Computed values

O$_{3}$ on the α-cristobalite SiO$_{2}$(101) facet with 4.9 Cl atoms per nm², non-dissociative adsorption, θ = 0.61 nm⁻² by r2SCAN+rVV10 (remark: at best metastable, as a reacted form is lower in r2SCAN+rVV10) → surface preparation energy (distortion to the adsorption geometry) 0.01 eV, deformation energy of the adsorbate 0.00 eV, E$_{int}$ between the deformed adsorbate and surface -0.30 eV, nonlocal dispersion contribution to the adsorption energy -0.17 eV, change in zero-point energy upon adsorption 0.03 eV, top harmonic vibrational wavenumber of the adsorbate 1232 cm-1
RuCp2 adsorbed on TiN(111), with a full layer of F in the places of the next N, non-dissociative adsorption, θ = 1.08 nm⁻² by r2SCAN+rVV10 (remark: an idealized termination) → surface preparation energy (distortion to the adsorption geometry) 0.00 eV, deformation energy of the adsorbate 0.00 eV, E$_{int}$ between the deformed adsorbate and surface -0.45 eV, nonlocal dispersion contribution to the adsorption energy -0.42 eV
ClF$_{3}$ on GaN(0001) with 75% of top Ga sites capped by NH$_{2}$ and 25% by NH$_{3}$, non-dissociative adsorption, θ = 0.95 nm⁻² by r2SCAN+rVV10 (remark: the slab has an unscreened polarization field; at best metastable, as a reacted form is lower in r2SCAN+rVV10) → surface preparation energy (distortion to the adsorption geometry) 0.58 eV, deformation energy of the adsorbate 0.35 eV, E$_{int}$ between the deformed adsorbate and surface -1.92 eV, nonlocal dispersion contribution to the adsorption energy -0.22 eV, change in zero-point energy upon adsorption 0.01 eV, top harmonic vibrational wavenumber of the adsorbate 566 cm-1
Si(OEt)4 adsorbed on Si(111), with one Cl on each top Si atom, coverage 0.87 per nm², intact by r2SCAN+rVV10 → surface preparation energy (distortion to the adsorption geometry) 0.00 eV, deformation energy of the adsorbate 0.03 eV, E$_{int}$ between the deformed adsorbate and surface -0.63 eV, nonlocal dispersion contribution to the adsorption energy -0.46 eV